amorphous Al₂O₃ film surface with an areal OH density of 7.2/nm², reaction O-H* + Hf(NO3)4 → O-Hf(NO3)3* + HNO3, A = 1.11 nm², P = 10 Pa by transition-state theory on HSE06-D3(BJ)//r2SCAN+rVV10 (remark: r2SCAN+rVV10 missed its lab check on sticking probabilities; includes a surface proton's move; one patch of a glass that a learned potential made; other bonds change too; the slab has a lower form) -> Arrhenius activation energy of the reaction from the adsorbed state (250 °C) 1.06 eV, log10 of the rate constant of the reaction from the adsorbed state in s⁻¹ (250 °C) 2.7
a single W adatom on W(211) by transition-state theory on r2SCAN+rVV10 with PBEsol's prefactor (remark: this method missed its lab check on barriers; the program warned about an electronic state; the slab's magnetism may be an artefact) -> rate per path of hopping in the easiest direction (25 °C) 0.010 s⁻¹, rate per path of hopping in the easiest direction (100 °C) 7.7 s⁻¹, rate per path of hopping in the easiest direction (250 °C) 15000 s⁻¹, rate per path of hopping in the easiest direction (400 °C) 960000 s⁻¹